{"formula": "amorphous InGaZnO4 of low density (5.53 g/cm³)", "case": "O atom (bonded to 2 In and 2 Zn at 1.93 to 2.37 Å), defect-free, quenched sample 5", "xc": "LAK on r2SCAN geometries", "remark": "such values missed their lab check; a learned potential made the glass", "¹⁷O quadrupolar coupling constant C_Q [MHz]": 2.84}